According to PBEsol on HSE06 geometries, Hg on Ge's site in rutile GeO2 [P42/mnm] (charge 0, spin 1, about D2h symmetry) has a spin population summed over all Ge atoms of 0.01 electrons, a spin population summed over all Hg atoms of 0.50 electrons and a spin population summed over all O atoms of 1.48 electrons.